Simulation summary

aqueous conversion of [TiO(C2H3O2)2(OH)2]²⁻ (distorted octahedral, singlet, ligand bound by 3 carboxyl O) to [TiO(C2H3O2)2(OH)2(H2O)]²⁻ (octahedral, singlet, ligand bound by 2 carboxyl O), balanced by liquid water; ligand, in any protonation state: acetate
functional: PBE0-D3(BJ)/SMD//B3LYP-D4 with no outer waters
remark: not checked against measurements
standard Gibbs energy change (ΔG°, 25 °C): 2.0 kJ mol⁻¹

the aqueous conversion of [Ag(C10H12N2O8)(H2O)]³⁻ (roughly trigonal bipyramidal, singlet, ligand bound by 2 amine N and 2 carboxyl O) to [Ag(C10H12N2O8)]³⁻ (trigonal prismatic, singlet, ligand bound by 2 amine N and 4 carboxyl O), balanced by liquid water; ligand, in any protonation state: ethylenediaminetetraacetate
functional: r2SCAN-D4/SMD//B3LYP-D4 with no outer waters
remark: not checked against measurements
standard Gibbs energy change (ΔG°, 25 °C): -2.2 kJ mol⁻¹

aqueous conversion of [WO(C7H4O3)(OH)2(H2O)] (distorted octahedral, singlet, ligand bound by 1 carboxyl O and 1 phenolic O) to [WO2(C7H5O3)(OH)] (square pyramidal, singlet, ligand bound by 1 carboxyl O and 1 phenolic O, protonated at carboxyl O), balanced by liquid water; ligand, in any protonation state: salicylate
functional: PBE0-D3(BJ)/SMD//B3LYP-D4 with no outer waters
remark: not checked against measurements
standard Gibbs energy change (ΔG°, 25 °C): 4.1 kJ mol⁻¹